Calculated properties

compound & system & functional & remark & F binding energy, E_F at the valence band top of GaAs, reference interstitial F 6.7 Å into GaAs, positive when bound [eV] & E_b (positive = bound) vs. F_i at 6.7 Å depth in GaAs, E_F = (E_V + E_C)/2 of GaAs [eV] & E_bind(F) w.r.t. F_i 6.7 Å into GaAs, positive if bound, E_F at CBM(GaAs) [eV] \\
\hline
Ga dangling bond (backed by three As) after F addition, near the HfO2/GaAs(110) interface & 0.9 Å into GaAs from interface 2, bottom GaAs (110) face / HfO2 & r²SCAN & one site in one model; the site was built around H, so may be tight; a lower structure may be missing; the passivant also bonds to other atoms; not checked against measurements & 2.09 & 2.09 & 2.05 \\